{"compound": "CsBa2O6At", "space_group": "R-3", "method": "r2SCAN meta-GGA", "electron effective mass [electron masses]": 0.77}